Calculated properties

LiIn2BiSe2 in I-4m2, #119 was studied in r²SCAN, where its theoretical density equals 5.556 g cm⁻³, its average nearest-neighbor distance ⟨d_NN⟩ equals 2.652 Å, its unit-cell edge length a equals 4.456 Å and its mean distance between the lithium site and the 4 closest atoms equals 2.571 Å.
Mg3WPt12 in P4/mmm was studied in SevenNet-l3i5 (machine-learned potential), where its bulk elastic modulus equals 213 GPa.
Within DD-r2SCANH, SnAt2 in R-3m, #166 (cell parameters taken from PbAt2) is found to have a calculated direct gap E_g,dir of 1.934 eV.
VPt2Al4 in R-3m, #166 (uniaxial [1-100] strain of +3%, laterally clamped) was studied in r²SCAN (remark: not the ground state), where its magnetic moment equals 0.00 μB per atom.
Ga4AlBP4Sb2 in Cm, #8 was studied in r2SCAN+SOC (remark: doubtful: it includes the strain energy of another functional's geometry), where its formation energy equals -0.31 eV atom⁻¹.
Within r²SCAN, U3Ru2NiAl3 in P-62m, #189 is found to have a magnetic moment of 0.70 μB per atom.
AuHgGa2 in Cmcm, #63 was studied in PET-OMat-S (machine-learned potential), where its VRH shear modulus G equals 6.14 GPa, its Hill-averaged Young's modulus equals 17.77 GPa, its VRH Poisson's ratio equals 0.446, its polycrystalline longitudinal sound velocity equals 2.428 km s⁻¹, its transverse acoustic velocity v_T in polycrystalline form equals 0.755 km s⁻¹ and its θ_D^el equals 93.28 K.
Within GGA-PBEsol, RbInI4O12 in C2, #5 is found to have a cell volume per atom of 17.0 A^3/atom.
YRu in P63/mmc, #194 was studied in PET-OMat-S (machine-learned potential), where its VRH shear modulus G equals 39.38 GPa, its Hill-averaged Young's modulus equals 103.6 GPa, its C11 equals 131.0 GPa, its C12 equals 60.39 GPa, its C13 equals 66.55 GPa and its C33 equals 215.6 GPa.
In3Al5As3Sb5 in R3m (on the lattice of Ga3Al5As3Sb5) was studied in r²SCAN, where its bulk elastic modulus equals 77 GPa.
MgCu2SiS4 in I-42m, #121 was studied in r²SCAN (remark: without LO-TO splitting), where its maximum zone-center phonon frequency (no LO-TO splitting) equals 501 cm⁻¹.
Within MACE-MPA-0 (machine-learned potential), AsNO in Cc, #9 (cell parameters taken from PNO) is found to have a VRH shear modulus G of 25.43 GPa, a Hill-averaged Young's modulus of 69.09 GPa, a VRH Poisson's ratio of 0.359, a polycrystalline longitudinal sound velocity of 5.132 km s⁻¹, a transverse acoustic velocity v_T in polycrystalline form of 2.409 km s⁻¹ and a θ_D^el of 341.1 K.
Ag2Ga2STe3 in P1, #1 (P1-type order, 67% pairs of dissimilar atoms) was studied in PET-OMAD-S (machine-learned potential), where its configurational energy (C2 ordering taken as zero) equals -0.093 meV atom⁻¹.
Fe3CoNi4 in P4/mmm, #123 (cell parameters taken from Fe3CoPt4) was studied in N12, where its magnetic moment equals 1.55 μB per atom.
Within PET-OMat-S (machine-learned potential), Co2CuAl3 in P4/mmm (-0.75% biaxial strain in the (100) plane) is found to have an E_strain of 0.923 meV atom⁻¹ and a direction-averaged in-plane stress σ_ip (positive for tension) of -1.596 GPa.
Al3Cu4 in I4/mmm, #139 was studied in MACE-MPA-0 (machine-learned potential), where its frequency of the lowest Γ-point optical mode (negative values denote imaginary frequencies) equals 100.5 cm⁻¹.
Within GLLB-SC, orthorhombic mercuric oxide (-2.4% isotropic strain within the (010) plane) (remark: doubtful) is found to have a hole effective mass (harmonic mean over directions) of 1.483 m₀.
Y2Pt4ZnAl3 in P-4m2 was studied in SCAN, where its DOS within ~0.2 eV of E_F equals 0.445 states/eV per atom.
Within LDA, TaW3Pt2 in Cmmm is found to have a DOS within ~0.2 eV of E_F of 0.561 states/eV per atom.
Sr4Pt3P in Pmm2, #25 was studied in GGA-PBEsol, where its DOS within ~0.2 eV of E_F equals 0.301 states/eV per atom, its VRH shear modulus G equals 25.35 GPa, its Hill-averaged Young's modulus equals 65.08 GPa, its VRH Poisson's ratio equals 0.284, its polycrystalline longitudinal sound velocity equals 3.298 km s⁻¹ and its transverse acoustic velocity v_T in polycrystalline form equals 1.812 km s⁻¹.
chalcopyrite magnesium silicon phosphide (ε_[110] = -3%, uniaxial) was studied in HSE, where its unit-cell edge length a equals 5.627 Å, its c lattice constant equals 10.38 Å, its theoretical density equals 2.312 g cm⁻³, its average nearest-neighbor distance ⟨d_NN⟩ equals 2.308 Å, its smallest first-neighbour distance of silicon equals 2.239 Å and its maximum first-shell bond length around silicon equals 2.248 Å. As measured, unstrained MgSiP2 (chalcopyrite, I-42d) has a = 5.72, c = 10.12 Å (298 K) and a density of 2.3 g/cm³ (298 K, X-ray).
NaLiWO4 in I-4, #82 (cell parameters taken from NaLiCrO4) was studied in r²SCAN, where its electron effective mass m* equals 2.14 m₀.
Within HSE, ZnO in P3m1 is found to have a calculated direct gap E_g,dir of 2.417 eV and a median of the energy distribution of optical transitions of 10.13 eV. In the lab, ZnO (P63mc) shows a band gap of 3.2 eV (300 K).
Within B1WC, HgTe in F-43m (remark: doubtful: the k-mesh, or the interpolation on it, may be too coarse) is found to have a calculated E_g of 0.32 eV. As measured, HgTe (F-43m) has a band gap of 0.0 eV (zincblende, 298 K, zero-gap, direct).
Within HSE, TiNi2Si6 in P-3m1 is found to have a DOS within ~0.2 eV of E_F of 0.267 states/eV per atom.
Within SOGGA, AgZn5 in F-43m, #216 is found to have a cell volume per atom of 14.3 A^3/atom.
TiCr2NbO8 in C222, #21 was studied in r²SCAN, where its DOS within ~0.4 eV of E_F equals 0.183 states/eV per atom, its spin polarization near the Fermi level equals 100 % and its maximum spin magnetic moment on a single atom equals 2.486 Bohr magnetons.
Within mBEEF, HfSn2Se6 in R-3 (+2% biaxial strain in the (0001) plane) is found to have a calculated E_g of 0.46 eV.
Cs2UO4 (cesium uranate) in I4/mmm, #139 (+2.25% isotropic strain within the (001) plane) was studied in GGA-PBEsol, where its E_strain equals 9.003 meV atom⁻¹ and its direction-averaged in-plane stress σ_ip (positive for tension) equals 3.047 GPa.
Within HSE, NiAs-type IrSb is found to have a calculated E_g of 0.00 eV.
Within r²SCAN, PbSnHgSe3 in P21/m, #11 is found to have a cell volume per atom of 30.3 A^3/atom.
Within OFR2, RuCu3Al5 in I-4m2 (+2.4% uniaxial strain along [100], other dimensions held) is found to have a DOS within ~0.2 eV of E_F of 0.486 states/eV per atom.